First-principles data

[r2SCAN] rhombohedral YScO3 (space group R-3): compression modulus = 165 GPa
[HSE06] orthorhombic Li2C2 (space group Cmce): calculated band-gap energy = 4.65 eV
[HSEsol] orthorhombic Mg16Zn16Te31S (space group Cmm2): average volume per atom = 30.2 A^3/atom
[DD-r2SCANH with spin-orbit coupling] Sr2MgAlB3O9 (space group P63/m): calculated band-gap energy = 8.38 eV
[r2SCAN] orthorhombic TiWMnCo3Ge3 (space group Pmn2_1): average volume per atom = 14.4 A^3/atom
[r2SCAN] Fe7B2 (space group Cmmm): average volume per atom = 10.2 A^3/atom
[HSE06] monoclinic Fe2O3 (space group C2/m): calculated band-gap energy = 3.16 eV; vs measured: Fe2O3 (α): band gap 2.2 eV (n-type)
[r2SCAN] cubic Ru3Ge4As3(211) surface (space group Im-3m): r2SCAN molecular adsorption energy of H2 = -0.53 eV